Computed values

| compound | case | method | remark | final-state energy E_FS measured from the neutral passivated site and gas-phase H2S at infinite separation [eV] |
|---|---|---|---|---|
| O3≡Si• dangling bond near the SiO2/Si0.75Ge0.25(001) interface, with the Si0.75Ge0.25 pseudomorphically strained to Si | 3.6 Å into the amorphous SiO2 from interface 2, total charge 0, reaction: Si-H + H2S → Si-SH + H2 | RPBE | one path at one site in one model; the products have a lower arrangement; not checked against measurements | 0.50 |